Calculated properties

cubic LaYAgZn in F-43m, lithium substituting for silver, 1-in-8 replacement | HSE06 | density of states within about 0.4 eV of the Fermi level 0.752 states/eV per atom
monoclinic bismuth sulfide bromide in P21/m, 2D form, number of layers: 2 | HSE06+D3 | calculated band gap 2.28 eV; vs experiment: bulk BiSBr (Pnma): optical gap = 1.96 eV (optical absorption)
monoclinic MnAuO3 in P21/m, neutral vacant oxygen site (next to 1 Au and 2 Mn), 30-atom supercell | r2SCAN (remark: not the ground state) | net spin moment of the cell 24 μB | largest spin moment on one atom 3.477 μB
D022 VAl3 in I4/mmm | r²SCAN+rVV10 | density of states within about 0.4 eV of the Fermi level 0.248 states/eV per atom